Simulation summary

palladium triphosphide (PdP3) [#204], sulfur-on-phosphorus substitution (S_P), 1 out of 24 by SevenNet-0 (machine-learned potential) → energy of substitution 0.3 eV
La2GaN3 [C2/c], (001) surface, 11.9 Å film by MS-B86bl → electron affinity (EA) 1.8 eV